{"compound": "2H-SnS₂", "method": "r2SCAN+rVV10", "formation energy [eV atom⁻¹]": -0.52, "measured": "formation enthalpy -153.5 kJ/mol, or -0.5303 eV/atom (298 K)"}
{"compound": "barium actinium palladium oxide (BaAc₂PdO₅)", "space_group": "P4/mbm", "method": "DFT-r2SCAN", "formation energy [eV atom⁻¹]": -2.83}